Simulation summary

Task: estimate the PBEsol result for interstitial O in a stack of amorphous Al2O3 between Mo(110) electrodes with 6.2 more O per nm² (3.3 Å inside the electrode from interface 1, 8.9×10¹³ per cm²) (remark: one site in one model; not checked against measurements).
Answer: formation energy at the metal gate Fermi level, chemical potential from O₂ molecules -1.19 eV

Q: What does transition-state theory on rev-vdW-DF2//r2SCAN+rVV10 give for the reaction [C4H9N]H* + Hf(NMe2)4 → [C4H9N]Hf(NMe2)3* + HNMe2 (Hf(NMe2)4 = tetrakis(dimethylamido)hafnium) at a full inhibitor layer of butylamine (bound by BuNH2 + OH* → C4H10N* + H2O; 4.2 per nm²) on amorphous HfO₂ with 6.7×10¹⁴ OH/cm² (1.19 nm² surface unit cell, gas-phase pressure of 10 Pa) (remark: not checked against measurements; one patch of a glass that a learned potential made; with estimated vibrations)?
A: The log10 of the rate constant from the adsorbed state in s⁻¹ at 250 °C is -16.6.

Q: What does r2SCAN give for amorphous indium gallium zinc oxide (In:Ga:Zn = 4:1:1 in atomic ratio) with interstitial fluorine (site where it relaxes to a fluoride ion in the -1 charge state, F coordinated to Ga (1.88 Å) and In (2.32 Å), Fermi level at the CBM, relative to ½F₂) (remark: a learned potential made the glass; not checked against measurements; one site in one model)?
A: The formation energy in charge state -1 is -2.64 eV.

Q: What does r2SCAN+rVV10 give for layered hexagonal phase of AlN containing zinc at 8.33% and silicon at 8.33% of the cation sites, constrained to stay flat (εxx = εyy = +3% referred to the wurtzite phase's (0001) plane, one SQS realization, Al₄₀Zn₄Si₄N₄₈)?
A: The V/N_cation is 18.98 Å³, the c-to-a ratio is 1.346 and the average in-plane stress (positive = tensile, negative = compressive) is -13.6 GPa.

Task: estimate the PBE0-D3(BJ)//ωB97X-D3(BJ) result for the SH⁺ + Mg(SH) + 2e⁻ fragmentation channel of gas-phase Mg(SH)₂ under electron impact (remark: not checked against measurements).
Answer: minimum energy thermochemically required for the reaction at 0 K 13.79 eV

Task: estimate the RPBE//rev-vdW-DF2 result for the SiF₂I* → SiFI* + F* step on the Si-terminated IrSi(011) slab (axes b < a < c) (remark: not checked against measurements).
Answer: reaction energy with each species adsorbed separately -0.57 eV

Q: What does r2SCAN give for an In atom (neighbours O at 2.10, 2.11, 2.27 and 2.31 Å; nearest metal Zn at 3.11 Å; 1.95 Å from the defect) with the most spin in its sphere at an O vacancy (charge +1; the missing O was bonded to 2 In and 2 Zn; nearest metals In at 2.0 Å, Zn at 2.0 Å, In at 2.5 Å, Zn at 2.6 Å and Zn at 3.5 Å) in a-InGaZnO (In:Ga:Zn = 1:1:2) (remark: not checked against measurements; a learned potential made the glass; this method's Ga and In couplings were 30 to 70% too small in two measured radicals; the isotropic part lacks core polarization; this form is never the stable one in HSE06)?
A: The A_iso(¹¹⁵In) is 4641 MHz, the principal value of A(¹¹⁵In) with the smallest magnitude is 4529 MHz, the middle eigenvalue of the In-115 hyperfine matrix (ordered by magnitude) is 4532 MHz and the ¹¹⁵In hyperfine coupling tensor principal component (largest in magnitude) is 4863 MHz.

Q: What does ωB97M-V//ωB97X-D3(BJ) give for gaseous H3PO4 (name: phosphoric acid) (remark: not checked against measurements; the ion is at best metastable)?
A: The adiabatic electron affinity (EA_a) is -0.15 eV and the E(neutral) − E(anion) at the anion's equilibrium geometry is 0.38 eV.

Task: estimate the DD-PBE0 on HSE06 geometries result for As on Si's site next to N on C's site in 4H-SiC in P63mc (4H polytype, charge +1, spin 1/2, on the hexagonal site of C and the quasi-cubic site of Si, about Cs symmetry, nucleus: C with 4 Si at 1.86 to 1.90 Å, 4.67 Å from the atom with the most spin, mean of 2 alike).
Answer: isotropic ¹³C hyperfine coupling constant 14.7 MHz, dipolar ¹³C hyperfine coupling constant T (A∥ = a_iso + 2T) 1.07 MHz and spin-up minus spin-down electron count in the atom's Voronoi cell 0.013 electrons

Task: estimate the ωB97M-V//ωB97X-D3(BJ) result for the gas-phase dissociation GeMe2I⁻ → GeMe2⁻ + I (remark: not checked against measurements).
Answer: dissociation energy D_0 3.58 eV

Q: What does PBEsol on rescaled r2SCAN geometries give for fluorine trapped by the zirconium vacancy in ZrN in Fm3̄m, No. 225 (remark: not checked against measurements)?
A: The log₁₀ cv for 50% F trapping at 100 °C (cv in vacancies per host atom) is -21.7, the log₁₀ cv for 50% F trapping at 400 °C (cv in vacancies per host atom) is -12.5 and the log₁₀ cv for 50% F trapping at 800 °C (cv in vacancies per host atom) is -8.3.

Q: What does TASK on r2SCAN geometries give for Bi-doped SnO₂ (P42/mnm, 2.08% of Sn sites substituted, 5.7×10²⁰ cm⁻³) (without spin-orbit coupling, periodic arrangement of neutral dopant atoms, undoped bulk r2SCAN cell dimensions) (remark: not checked against measurements)?
A: The net magnetic moment per dopant is 1 μB, the on-site magnetic moment of bismuth is 0.30 μB and the local magnetic moment on the neighbors of Bi is 0.62 μB.

Q: What does HSE06 on r2SCAN geometries give for Bi_N at the (0001) extrinsic stacking fault in GaN in P6₃mc, No. 186 (in the q = 0 charge state) (remark: not checked against measurements)?
A: The E_seg at the site nearest the fault plane, negative for binding is -0.113 eV and the ΔE_seg (most favorable site near the fault, negative = segregation favored) is -0.159 eV.

Q: What does r2SCAN + a Boltzmann size-effect model give for B19 AuCd in Pmma ((110) top surface, current along [001], single crystal with fully diffuse surfaces) (remark: not checked against measurements; its bulk resistivity comes from a calculation that missed its lab check)?
A: The ρ_film (5 nm, 295 K) is 18.1 uOhm cm, the ρ_film (10 nm, 295 K) is 13.3 uOhm cm and the ρ_film (20 nm, 295 K) is 10.7 uOhm cm.

Q: What does optB88-vdW//rev-vdW-DF2 give for the CH₃CH₂CH₂CH₃/Ru(0001) adsorption system (remark: the same calculation in rev-vdW-DF2 missed its lab check)?
A: The surface binding energy of the adsorbate, Eb (negative if bound) is -0.61 eV and the reaction energy of formation from gaseous CH₄ and gaseous H₂ is 1.35 eV.

Task: estimate the ωB97M-V//ωB97X-D3(BJ) result for gaseous NOI (name: iodooxonitrogen).
Answer: E(cation//cation) − E(cation//neutral) -0.47 eV and energy of the optimised anion (weakly bound fragments) relative to the anion at the neutral geometry -0.89 eV

Q: What does r2SCAN+rVV10 give for the reaction O-GaMe2* + O3 → O-GaMe(CH2-OOOH)* (oxidant's insertion; following O-H* + GaMe3 → O-GaMe2* + CH4; the grafted Ga is bonded to one O and one OH of the surface) on alpha-cristobalite SiO₂ (101) surface, single silanol coverage 4.9 /nm² (in-plane supercell area 1.63 nm²)?
A: The C-O bond length of the newly formed bond in the product is 1.40 Å and the H-O bond length of the newly formed bond in the product is 0.97 Å.

Task: estimate the rev-vdW-DF2 result for atomic H on the Si-terminated CoSi2(111) surface (the most weakly bound atom of an adsorbed layer of 10.1 H atoms/nm² (5 per cell), with the others left on the surface, most stable site).
Answer: height h of H above the top atoms of the bare surface 1.63 Å, distance between H and the closest Si atom 1.51 Å, shortest distance from this hydrogen atom to another hydrogen atom of the layer 2.73 Å and QTAIM charge of H -0.58 e

Task: estimate the PBEsol on r2SCAN+rVV10 geometries result for a shorted capacitor of wurtzite Al0.67Sc0.33N (0001) between Al(111) electrodes (16 cation planes thick, ordered alloy with zigzag chains of the rarer cation, fcc Al strained to fit the film, abrupt single-domain model) (remark: the same calculation in r2SCAN+rVV10 missed its lab check; an electrode reconstructed; includes any change in the interface's bonding).
Answer: electron barrier with polarization pointing away from the electrode minus that with it pointing toward the electrode -0.17 eV

Q: What does LAK + Boltzmann transport give for CsCl-type IrAl(110) with a thin melt-quenched Ta overlayer (26 atoms/nm² layer, averaged over 2 samples, 101 Å² surface cell) (remark: the same calculation in r2SCAN missed its lab check on pure metals; a learned potential made the layer; so thin a layer can crystallize, which makes the result depend on the cell; a wider cell would probably scatter more)?
A: The degree of diffuse electron scattering, 1 - p (0 when purely specular) is 0.434, the ⟨Δρ·d⟩ per surface, average over current directions, thick film is 21.18 μΩ cm nm, the (ρ − ρ_bulk)·d per surface of a thick film, current parallel to [001] is 11.92 μΩ cm nm and the (ρ − ρ_bulk)·d per surface of a thick film, current parallel to [11̄0] is 30.73 μΩ cm nm.

Task: estimate the r2SCAN+rVV10 result for interstitial O at the coincidence interface of C54 TiSi2(001) with two sheets of graphene (one solute atom per 0.59 nm², matched at 1:4 surface cells, rotated by 0.1°, graphene strained by -2.8% and -3.4%, with a the shortest axis and c the longest) (remark: not checked against measurements; an idealized interface, with no sites tried inside the graphene).
Answer: free-surface segregation energy from an interstitial site in bulk TiSi2 (negative if bound) (solute on the graphene fracture surface) 2.20 eV

Q: What does ωB97X-D3(BJ) give for gaseous MoO2Cl2(NHMe2) (name: dichloro(dimethylamine)dioxomolybdenum)?
A: The Hirshfeld partial charge on molybdenum is 0.84 e, the Hirshfeld charge on each O atom is -0.32 e, the minimum Hirshfeld charge on a single Cl atom is -0.25 e, the maximum Hirshfeld partial charge among the Cl atoms is -0.22 e and the Hirshfeld charge on the dimethylamine ligand is 0.27 e.

Q: What does HSE06 on r2SCAN geometries give for an O atom (neighbours Zn at 1.95 Å (which has 4 O), Zn at 2.14 Å (4 O), In at 2.16 Å (5 O), In at 2.25 Å (5 O); 2.63 Å from the defect) at an O vacancy (charge 0; the missing O was bonded to 1 In and 3 Zn; nearest metals In at 1.7 Å, Zn at 2.0 Å, Zn at 2.3 Å, Zn at 2.5 Å and Zn at 3.4 Å) in a-InGaZnO (In:Ga:Zn = 3:1:2) (remark: such values missed their lab check; a learned potential made the glass; it may ionize in a larger cell)?
A: The ¹⁷O NMR quadrupolar coupling parameter C_Q is 3.19 MHz and the quadrupole asymmetry parameter η is 0.66.

Task: estimate the transition-state theory on rev-vdW-DF2//r2SCAN+rVV10 result for the reaction MoCl5 → MoCl4* + Cl* at a full inhibitor layer of 1,3-dimethylimidazol-2-ylidene (bound by IMe → C5H7N2* + ½ H2; 3.4 per nm²), less one molecule per cell, on clean W(110) surface (1.48 nm² surface unit cell, gas-phase pressure of 10 Pa) (remark: not checked against measurements; an unconfirmed saddle; with estimated vibrations).
Answer: log10(r_net / s⁻¹) per site at 250 °C, competing reactions neglected 4.1, log10(r_net / s⁻¹) per site at 400 °C, competing reactions neglected 4.1 and log10(r_net / s⁻¹) per site at 550 °C, competing reactions neglected 4.0

Task: estimate the LC-ωPBE-D3(BJ)/SMD//B3LYP-D4 with no outer waters result for the aqueous conversion of [Fe(C2H4NO2)(H2O)4]²⁺ (octahedral, sextet, ligand bound by 1 O on N and 1 carbonyl O, protonated at amide N) to [Fe(C2H5NO2)(OH)(H2O)4]²⁺ (octahedral, sextet, ligand bound by 1 carbonyl O, protonated at O on N and amide N) (balanced by liquid water; ligand, in any protonation state: acetohydroxamate) (remark: not checked against measurements).
Answer: standard Gibbs free energy change at 25 °C 42.5 kJ/mol

Task: estimate the harmonic transition-state theory on r2SCAN+rVV10//rev-vdW-DF2 result for the reaction AlH2(acac)* → AlH2* + acac* on Al/Rh-terminated RhAl(110) (acac: acetylacetonate) (remark: the same calculation in rev-vdW-DF2 missed its lab check on barriers; the barrier may be too low, as DFT didn't follow the whole path).
Answer: base-10 logarithm of the forward reaction rate constant in s⁻¹ at 200 °C -27.9, base-10 logarithm of the forward reaction rate constant in s⁻¹ at 300 °C -20.7, base-10 logarithm of the forward reaction rate constant in s⁻¹ at 400 °C -15.6, log10 of the backward rate constant in site⁻¹ s⁻¹ at 300 °C and unit coverages -5.7 and log10 of the fraction of gas-phase collisions with the surface that lead to reaction at 300 °C -6.4

Task: estimate the HSE06 on r2SCAN+rVV10 geometries result for polar orthorhombic HfO₂ (space group Pca2_1) with 12.5% of the cations replaced by Ga and 12.5% by Ta (σ = 0, Hf₂₄Ga₄Ta₄O₆₄ SQS (one configuration), homogeneous P reversal through Pbcm, O anions traversing the metal planes).
Answer: calculated electronic band gap (at the transition state) 5.11 eV

Task: estimate the r2SCAN+rVV10 result for the AlCl₃ + bare rutile TiO₂(110) system (molecularly adsorbed at 0.87 per nm²).
Answer: adsorbate net charge from Bader analysis 0.33 e and VL shift upon adsorption 0.99 eV

Q: What does PBEsol give for the perovskite modification of SrZrO₃ (coherently strained (001) film, biaxial ε∥ = -1%, P21/m symmetry, referred to pseudocubic axes with b ≥ a) (remark: not checked against measurements)?
A: The a-axis lattice constant is 4.049 Å, the cell length b is 4.049 Å, the lattice constant c is 4.121 Å, the unit-cell volume per formula unit (V/Z) is 67.55 Å³, the mean interoctahedral B–X–B bond angle is 154.6 deg and the maximum deviation from 90° of the angles between lattice vectors is 0.5 deg.

Task: estimate the LAK on r2SCAN geometries result for a Zn atom (neighbours O at 1.90, 1.99, 2.03 and 2.09 Å; nearest metal Ga at 3.03 Å; 4.69 Å from the defect) at an O vacancy holding one H (charge 0; as H on metal; the missing O was bonded to 1 In, 1 Ga and 1 Zn; nearest metals Zn at 1.9 Å, In at 2.2 Å, Ga at 2.9 Å, Zn at 3.3 Å and Zn at 3.7 Å) in a-InGaZnO (In:Ga:Zn = 1:3:2) (remark: not checked against measurements; a learned potential made the glass; the isotropic part lacks core polarization; this form is never the stable one in HSE06).
Answer: ⁶⁷Zn isotropic hf coupling 13.6 MHz, principal ⁶⁷Zn HFCC (smallest in magnitude) 12.7 MHz, intermediate-magnitude ⁶⁷Zn A-tensor principal component 13.1 MHz and largest-magnitude principal value of the ⁶⁷Zn hyperfine tensor 15.2 MHz

Q: What does one-shot HSE06 on r2SCAN+rVV10 orbitals and geometries give for an m-HfO₂ (1̄11) slab in vacuum (P21/c, 6 cation layers) (Nd-doped in the first subsurface cation layer, 2 Nd on Hf sites and 1 oxygen vacancy per 44 Å², unpassivated) (remark: the same calculation in r2SCAN+rVV10 missed its lab check)?
A: The segregation energy from the film's middle (negative if favorable) is -0.355 eV per Nd.

Q: What does ωB97M-V//ωB97X-D3(BJ) give for the gas-phase dissociation CF2Br2⁺ → CF2Br + Br⁺ (remark: not checked against measurements)?
A: The dissociation energy D_0 is 3.84 eV.